At the DD-PBE0 level, N on O's site in amorphous InGaZnO4 (cooled at 270 K/ps) (at an O site originally bonded to Ga at 1.87 Å, Zn at 2.03 Å, Zn at 2.05 Å, In at 2.26 Å) (remark: a learned potential made the glass; not checked against measurements, and a related check on crystals missed; a single hole may be bound too weakly; one site in one model) shows an effective correlation energy U_eff of -1.04 eV.
At the r2SCAN+rVV10 on rescaled rev-vdW-DF2 geometries level, C diffusion in tetragonal WSi2 from the subsurface toward the Si-terminated (112) facet (absorbed C (up to 2.15 Å deep) to adsorbed, each in its lowest-energy site, 1.2 atoms/nm²) (remark: not checked against measurements; a lower route may have been missed) shows a zero-point-exclusive overall barrier height of 0.40 eV.
According to DFT-r2SCAN, interstitial O atom in the vicinity of the a-SiO2/a-InGaZnO4 interface (depth of 1.6 Å in amorphous SiO2 from interface 2, 2 O neighbor(s) in charge state +2, 2 Si neighbor(s) in charge state -2) (remark: one site in one model; the defect moves or rebonds away from this site; not converged with the cell's size; the same calculation in HSE06 missed its lab check) has an E_t − E_v (0/-2), a-InGaZnO4 of 1.20 eV.
At the ωB97M-V//ωB97X-D3(BJ) level, the gas-phase dissociation RhMeF⁻ → RhF + CH3⁻ (remark: not checked against measurements) shows a dissociation energy at 0 K of 4.06 eV.
At the rev-vdW-DF2//r2SCAN+rVV10 level, N* on a-SiO2, OH density 4.1 nm⁻² (coverage of 0.69 nm⁻²) (remark: the same calculation in r2SCAN+rVV10 missed its lab check; one small patch, and a learned potential made the glass; the surface is metastable, as it has a lower form; a bond of the surface opens) shows an adsorption energy, defined as E(adsorbate/surface) − E(surface) − E(free adsorbate) of -1.55 eV and an E_ads (vs. ½ N2) of 3.61 eV.
At the DFT-PBEsol level, palladium at the coincidence-lattice interface of copper (111) with the titanium-terminated (111) face of TiN (Γ = 1/0.66 atoms/nm², 4:3 interface supercell, twisted by 30°, TiN lattice strained -2.4% and -2.4%) (remark: the same calculation in r2SCAN missed its lab check; an idealized interface, with no sites tried inside the TiN; the conductor would break within itself first) shows a solute-induced change in the work of separation per solute atom in the Rice-Wang model, solute on the Cu side after fracture (negative = embrittling) of 0.13 eV.
According to harmonic transition-state theory on optB88-vdW//rev-vdW-DF2, the reaction cyclo[CH(Si)CHCHCHCH]* → (Cp)* + Si* on Si-terminated CoSi2(111) (remark: the same calculation in rev-vdW-DF2 missed its lab check on barriers) has a log10 of the forward rate constant in s⁻¹ at 200 °C of 7.4, a log10 of the forward rate constant in s⁻¹ at 300 °C of 8.3, a log10 of the forward rate constant in s⁻¹ at 400 °C of 9.0 and a lg(k_rev/s⁻¹) at 300 °C, site-normalised, unit coverages of 11.1.
According to r2SCAN+rVV10, Dy-doped anatase TiO2 with 2 Dy substituting for Ti and 1 oxygen vacancy per 8 formula units (minimum-energy configuration among those examined, symmetry P1, at zero applied stress, ideal anatase axes ordered a ≤ b) (remark: not checked against measurements; the anatase cell is probably only metastable; the anatase cell is partly reconstructed; an anion lies between two sites, so this means little; includes local shifts around the defects) has an average polar shift of Ti in the a direction of 0.048 Å, a mean Ti polar displacement along the b axis of 0.004 Å, a mean Ti polar displacement along the c axis of 0.054 Å and a P_ion (formal charges) of 12.2 μC cm⁻².